First-principles data

tetragonal Ba<sub>2</sub>TiSnO<sub>6</sub> (P4/mmm), ε_[001] = -1.2%, uniaxial by GGA-PBE → mean transverse strain 0.316 %
orthorhombic Al<sub>4</sub>PSb<sub>2</sub>As (Pmm2), at p = 8 GPa by GGA-PBEsol → longest distance from Al to its first shell of neighbours 2.548 Å, change in volume -9.546 %
orthorhombic TaNbV<sub>2</sub>O<sub>10</sub> (Amm2) by GGA-PBE (remark: doubtful) → electron effective mass 1.15 electron masses
monoclinic Ge<sub>5</sub>Si<sub>11</sub> (Pm), -1% biaxial strain parallel to (001) by GGA-PBEsol (remark: doubtful: the gap is so narrow that the bands may be inverted) → electron effective mass 0.26 electron masses
orthorhombic titanium monosilicide (Cmmm), strained +1.12% in shear between [010] and [001] by LDA → lowest optical phonon at the zone centre (negative if imaginary) 132.4 cm⁻¹
rhombohedral Mg<sub>5</sub>Zn<sub>3</sub>S<sub>8</sub> (R3m) by MACE-MPA-0+D3(BJ) (machine-learned potential) → volume 16.6 Å³ per atom
trigonal Cu<sub>2</sub>FeSSe<sub>2</sub> (P3m1), ε_[11-20] = +2%, uniaxial by GGA-PBEsol → theoretical band gap 0.00 eV
rhombohedral Cd<sub>2</sub>SeTe (R3m), +1% biaxial strain parallel to (0001) by GGA-PBE (remark: without LO-TO splitting) → highest zone-center phonon 162 cm⁻¹
CuGeSb2Te5 (P3m1), -1% uniaxial strain along [1-100] by rev-vdW-DF2 → density of states within about 0.2 eV of the Fermi level 0.459 states/eV per atom, energy relative to the unstrained cell 0.264 meV/atom, uniaxial stress, positive in tension -0.366 GPa
tetragonal NiW (P4/mmm), strained +3.6% in shear between [100] and [001] by AM05+SOC → density of states within about 0.2 eV of the Fermi level 0.912 states/eV per atom
monoclinic CoNiSi<sub>4</sub> (C2/m), ε_[001] = +1.5%, uniaxial by GGA-PBEsol → theoretical band gap 0.00 eV
rhombohedral IGZO (R3m), +1.5% biaxial strain parallel to (0001) by PBE+D3(BJ) (remark: doubtful) → hole mass (harmonic mean over directions) 0.961 m_e